Computed values

compound & space group & system & functional & result & lab value \\
\hline
theta-tantalum nitride & P-6m2 & (11-20) face, 7.3 Å slab & DFT (PBEsol) & workfunction 4.49 eV & TaN (phase not stated): work function 4.3 eV (film, approximate, gate metal) \\
TaTi$_{2}$NbO$_{8}$ & Pmmm & - & MACE-MPA-0 (machine-learned potential) & formation energy per atom -2.96 eV per atom & - \\